Computed values

1. Sn2BiNbO6 in Pmm2: rVV10 average volume per atom 17 A^3/atom
2. full-Heusler Co2VSi: RPBE density of states within about 0.2 eV of the Fermi energy 0.797 states/eV per atom, average v_F 2.085 10⁵ m/s, DOS spin polarization near E_F 74.92 %, max. atomic spin moment m_s 1.071 μB
3. orthorhombic Pb3HfTi2O9 in No. 65: LDA conduction-band effective mass 0.68 mₑ
4. orthorhombic TiV2NbSi8 in No. 25, biaxial ε_∥ = -2%, (001) plane: r²SCAN lattice parameter a 3.394 Å, b 3.484 Å, lattice constant c 13.62 Å, density ρ 4.819 g/cc, mean NN distance 2.440 Å, shortest bond length from Si to its first coordination sphere 2.360 Å